Na₃SeF (space group Pm-3m, cubic); r2SCAN; computed Eg 2.96 eV
U₅K₈Cs₂O₂₀ (space group C2/m, monoclinic), no spin; r2SCAN+rVV10; computed Eg 2.17 eV
ordered BiI₂.₅Cl₀.₅ (space group P1, triclinic); r2SCAN+rVV10; computed Eg 2.71 eV
TiLiON (space group Pmmn, orthorhombic); HSE06; computed Eg 1.67 eV